Computed values

Co4In9Ti11 in Cmmm was studied in r2SCAN, where its main component V_zz of the EFG tensor at Co equals 2.83 ×10²¹ V/m², its EFG asymmetry parameter η at the Co site equals 0.39, its magnitude of e²qQ/h at the Co site equals 28.8 MHz and its highest NQR transition frequency for Co equals 6.07 MHz.

Ca8CuZn2 in Cm was studied in r2SCAN, where its main component V_zz of the EFG tensor at Cu equals -1.92 ×10²¹ V/m², its EFG asymmetry parameter η at the Cu site equals 0.65, its magnitude of e²qQ/h at the Cu site equals 10.2 MHz, its highest NQR transition frequency for Cu equals 5.45 MHz, its main component V_zz of the EFG tensor at Zn equals -1.76 ×10²¹ V/m² and its EFG asymmetry parameter η at the Zn site equals 0.43.

AlInMnTe4 in I-4 was studied in r2SCAN+rVV10, where its main component V_zz of the EFG tensor at Mn equals -0.49 ×10²¹ V/m², its EFG asymmetry parameter η at the Mn site equals 0.02, its magnitude of e²qQ/h at the Mn site equals 3.94 MHz, its highest NQR transition frequency for Mn equals 1.18 MHz, its main component V_zz of the EFG tensor at In equals -0.75 ×10²¹ V/m² and its EFG asymmetry parameter η at the In site equals 0.07.

Within r2SCAN, Ti2CrCoIr2Ga2 in P-4m2 is found to have a main component V_zz of the EFG tensor at Ti of 0.63 ×10²¹ V/m², an EFG asymmetry parameter η at the Ti site of 0.70, a magnitude of e²qQ/h at the Ti site of 3.78 MHz, a highest NQR transition frequency for Ti of 0.768 MHz, a main component V_zz of the EFG tensor at Cr of 1.04 ×10²¹ V/m² and an EFG asymmetry parameter η at the Cr site of 0.00.

Within r2SCAN, CrIrAl5 in P4/mmm is found to have a main component V_zz of the EFG tensor at Cr of 0.47 ×10²¹ V/m², an EFG asymmetry parameter η at the Cr site of 0.00, a magnitude of e²qQ/h at the Cr site of 1.70 MHz and a highest NQR transition frequency for Cr of 0.848 MHz.

AgAuSe2Te2 in P2/c was studied in r2SCAN+rVV10, where its main component V_zz of the EFG tensor at Ag equals -7.28 ×10²¹ V/m², its EFG asymmetry parameter η at the Ag site equals 0.15, its main component V_zz of the EFG tensor at Te equals -54.7 ×10²¹ V/m², its EFG asymmetry parameter η at the Te site equals 0.91, its main component V_zz of the EFG tensor at Se equals -32.6 ×10²¹ V/m² and its EFG asymmetry parameter η at the Se site equals 0.93.

Within r2SCAN, CuIr3Si4Y2 in P-4m2 is found to have a main component V_zz of the EFG tensor at Y of 4.67 ×10²¹ V/m², an EFG asymmetry parameter η at the Y site of 0.45, a main component V_zz of the EFG tensor at Cu of 3.32 ×10²¹ V/m², an EFG asymmetry parameter η at the Cu site of 0.00, a magnitude of e²qQ/h at the Cu site of 17.7 MHz and a highest NQR transition frequency for Cu of 8.83 MHz.

Within r2SCAN+rVV10, C5H8FNO2 in P212121 is found to have a main component V_zz of the EFG tensor at N of 2.90 ×10²¹ V/m², an EFG asymmetry parameter η at the N site of 0.91, a magnitude of e²qQ/h at the N site of 1.44 MHz, a highest NQR transition frequency for N of 1.40 MHz, a main component V_zz of the EFG tensor at F of 27.2 ×10²¹ V/m² and an EFG asymmetry parameter η at the F site of 0.02.

La2MgCoZn in P4/mmm was studied in r2SCAN, where its main component V_zz of the EFG tensor at Zn equals -13.6 ×10²¹ V/m², its EFG asymmetry parameter η at the Zn site equals 0.00, its magnitude of e²qQ/h at the Zn site equals 40.2 MHz and its highest NQR transition frequency for Zn equals 12.0 MHz.

AgAu2Mg2 in P4/mbm was studied in r2SCAN, where its main component V_zz of the EFG tensor at Mg equals 1.44 ×10²¹ V/m², its EFG asymmetry parameter η at the Mg site equals 0.24, its magnitude of e²qQ/h at the Mg site equals 6.92 MHz, its highest NQR transition frequency for Mg equals 2.05 MHz, its main component V_zz of the EFG tensor at Ag equals 8.04 ×10²¹ V/m² and its EFG asymmetry parameter η at the Ag site equals 0.00.

Within r2SCAN+rVV10, FeSb2Y6 in P-62m is found to have a main component V_zz of the EFG tensor at Fe of -1.36 ×10²¹ V/m², an EFG asymmetry parameter η at the Fe site of 0.00, a main component V_zz of the EFG tensor at Sb of -2.10 ×10²¹ V/m², an EFG asymmetry parameter η at the Sb site of 0.00, a magnitude of e²qQ/h at the Sb site of 27.5 MHz and a highest NQR transition frequency for Sb of 8.26 MHz.

C15 Co2Zr was studied in r2SCAN, where its main component V_zz of the EFG tensor at Zr equals 0.00 ×10²¹ V/m², its main component V_zz of the EFG tensor at Co equals -3.79 ×10²¹ V/m², its EFG asymmetry parameter η at the Co site equals 0.00, its magnitude of e²qQ/h at the Co site equals 38.5 MHz and its highest NQR transition frequency for Co equals 8.24 MHz.

Within r2SCAN+rVV10, Ca2I2Po in P-3m1 is found to have a main component V_zz of the EFG tensor at Ca of 0.114 ×10²¹ V/m², an EFG asymmetry parameter η at the Ca site of 0.00, a magnitude of e²qQ/h at the Ca site of 0.112 MHz, a highest NQR transition frequency for Ca of 0.024 MHz, a main component V_zz of the EFG tensor at Po of 1.17 ×10²¹ V/m² and an EFG asymmetry parameter η at the Po site of 0.00.

AgSnSr2 in P4/mmm was studied in r2SCAN, where its main component V_zz of the EFG tensor at Sr equals -3.89 ×10²¹ V/m², its EFG asymmetry parameter η at the Sr site equals 0.44, its magnitude of e²qQ/h at the Sr site equals 28.7 MHz, its highest NQR transition frequency for Sr equals 4.70 MHz, its main component V_zz of the EFG tensor at Ag equals -2.21 ×10²¹ V/m² and its EFG asymmetry parameter η at the Ag site equals 0.00.

Within r2SCAN, Ba6RhSn2 in P21/c is found to have a main component V_zz of the EFG tensor at Rh of -1.59 ×10²¹ V/m², an EFG asymmetry parameter η at the Rh site of 0.93, a main component V_zz of the EFG tensor at Sn of 4.41 ×10²¹ V/m² and an EFG asymmetry parameter η at the Sn site of 0.69.

Within r2SCAN+rVV10, Ba3PTe in P21/m is found to have a main component V_zz of the EFG tensor at P of -0.25 ×10²¹ V/m², an EFG asymmetry parameter η at the P site of 0.36, a main component V_zz of the EFG tensor at Te of 4.55 ×10²¹ V/m² and an EFG asymmetry parameter η at the Te site of 0.72.

Within r2SCAN+rVV10, C16H21NO2 in P21 is found to have a main component V_zz of the EFG tensor at N of -12.1 ×10²¹ V/m², an EFG asymmetry parameter η at the N site of 0.10, a magnitude of e²qQ/h at the N site of 5.97 MHz and a highest NQR transition frequency for N of 4.62 MHz.

ClPbS in C2/m was studied in r2SCAN+rVV10, where its main component V_zz of the EFG tensor at Pb equals 6.96 ×10²¹ V/m², its EFG asymmetry parameter η at the Pb site equals 0.25, its main component V_zz of the EFG tensor at S equals 23.2 ×10²¹ V/m², its EFG asymmetry parameter η at the S site equals 0.02, its magnitude of e²qQ/h at the S site equals 38.9 MHz and its highest NQR transition frequency for S equals 19.5 MHz.

Within r2SCAN+rVV10, Rh2Te6V in C2/m is found to have a main component V_zz of the EFG tensor at Rh of 1.74 ×10²¹ V/m², an EFG asymmetry parameter η at the Rh site of 0.52, a main component V_zz of the EFG tensor at V of 3.32 ×10²¹ V/m², an EFG asymmetry parameter η at the V site of 0.98, a magnitude of e²qQ/h at the V site of 4.18 MHz and a highest NQR transition frequency for V of 0.803 MHz.

Within r2SCAN, CuInPd4 in C2/m is found to have a main component V_zz of the EFG tensor at Cu of 2.39 ×10²¹ V/m², an EFG asymmetry parameter η at the Cu site of 0.59, a magnitude of e²qQ/h at the Cu site of 12.7 MHz, a highest NQR transition frequency for Cu of 6.71 MHz, a main component V_zz of the EFG tensor at In of 4.08 ×10²¹ V/m² and an EFG asymmetry parameter η at the In site of 0.94.

Within r2SCAN+rVV10, RbTl4Cl5 in Immm is found to have a main component V_zz of the EFG tensor at Rb of 0.92 ×10²¹ V/m², an EFG asymmetry parameter η at the Rb site of 0.92, a magnitude of e²qQ/h at the Rb site of 2.97 MHz and a highest NQR transition frequency for Rb of 1.68 MHz.

Within r2SCAN, orthorhombic SrPbO3 in Pnma is found to have a main component V_zz of the EFG tensor at Sr of -5.45 ×10²¹ V/m², an EFG asymmetry parameter η at the Sr site of 0.01, a magnitude of e²qQ/h at the Sr site of 40.2 MHz, a highest NQR transition frequency for Sr of 6.70 MHz, a main component V_zz of the EFG tensor at Pb of -3.32 ×10²¹ V/m² and an EFG asymmetry parameter η at the Pb site of 0.95.

Within r2SCAN, Ba4Ta2O9 in C2/c is found to have a main component V_zz of the EFG tensor at Ta of 18.1 ×10²¹ V/m², an EFG asymmetry parameter η at the Ta site of 0.88, a magnitude of e²qQ/h at the Ta site of 1387 MHz and a highest NQR transition frequency for Ta of 272 MHz.

Within r2SCAN+U, Ruddlesden–Popper FFeO3Sr2 is found to have a main component V_zz of the EFG tensor at Fe of 5.15 ×10²¹ V/m², an EFG asymmetry parameter η at the Fe site of 0.00, a main component V_zz of the EFG tensor at F of -1.04 ×10²¹ V/m² and an EFG asymmetry parameter η at the F site of 0.00.

Within r2SCAN, BaCaLa2Rh in P4/mmm is found to have a main component V_zz of the EFG tensor at Ba of 1.38 ×10²¹ V/m², an EFG asymmetry parameter η at the Ba site of 0.00, a magnitude of e²qQ/h at the Ba site of 7.90 MHz, a highest NQR transition frequency for Ba of 3.95 MHz, a main component V_zz of the EFG tensor at Ca of -6.31 ×10²¹ V/m² and an EFG asymmetry parameter η at the Ca site of 0.00.

LaRhCuP2 in I-4m2 was studied in r2SCAN, where its main component V_zz of the EFG tensor at La equals -1.54 ×10²¹ V/m², its EFG asymmetry parameter η at the La site equals 0.00, its magnitude of e²qQ/h at the La site equals 7.66 MHz, its highest NQR transition frequency for La equals 1.64 MHz, its main component V_zz of the EFG tensor at Rh equals 1.34 ×10²¹ V/m² and its EFG asymmetry parameter η at the Rh site equals 0.00.

Within r2SCAN+U, Mg2O6VW in P1 is found to have a main component V_zz of the EFG tensor at V of -6.27 ×10²¹ V/m², an EFG asymmetry parameter η at the V site of 0.17, a magnitude of e²qQ/h at the V site of 7.89 MHz, a highest NQR transition frequency for V of 1.69 MHz, a main component V_zz of the EFG tensor at W of 8.88 ×10²¹ V/m² and an EFG asymmetry parameter η at the W site of 0.69.

Au6NiZn12 in R-3m was studied in r2SCAN, where its main component V_zz of the EFG tensor at Ni equals -1.18 ×10²¹ V/m², its EFG asymmetry parameter η at the Ni site equals 0.00, its magnitude of e²qQ/h at the Ni site equals 4.62 MHz and its highest NQR transition frequency for Ni equals 2.31 MHz.

Within r2SCAN, Ca2Pd5Zn4 in Fmmm is found to have a main component V_zz of the EFG tensor at Ca of -1.38 ×10²¹ V/m², an EFG asymmetry parameter η at the Ca site of 0.46, a magnitude of e²qQ/h at the Ca site of 1.36 MHz, a highest NQR transition frequency for Ca of 0.285 MHz, a main component V_zz of the EFG tensor at Zn of -7.38 ×10²¹ V/m² and an EFG asymmetry parameter η at the Zn site of 0.34.

Within r2SCAN+rVV10, CsZnGaAs2 in C2/m is found to have a main component V_zz of the EFG tensor at Cs of 9.47 ×10²¹ V/m², an EFG asymmetry parameter η at the Cs site of 0.38, a magnitude of e²qQ/h at the Cs site of 0.785 MHz, a highest NQR transition frequency for Cs of 0.166 MHz, a main component V_zz of the EFG tensor at Zn of 4.32 ×10²¹ V/m² and an EFG asymmetry parameter η at the Zn site of 0.40.

Within r2SCAN+U, CdF9K3Ni2 in P-3m1 is found to have a main component V_zz of the EFG tensor at Cd of -1.67 ×10²¹ V/m², an EFG asymmetry parameter η at the Cd site of 0.00, a main component V_zz of the EFG tensor at Ni of 0.026 ×10²¹ V/m², an EFG asymmetry parameter η at the Ni site of 0.00, a magnitude of e²qQ/h at the Ni site of 0.100 MHz and a highest NQR transition frequency for Ni of 0.050 MHz.

Within r2SCAN+U, Rb3Ba2UO6 in C2/m is found to have a main component V_zz of the EFG tensor at Ba of 18.7 ×10²¹ V/m², an EFG asymmetry parameter η at the Ba site of 0.02, a magnitude of e²qQ/h at the Ba site of 107 MHz and a highest NQR transition frequency for Ba of 53.3 MHz.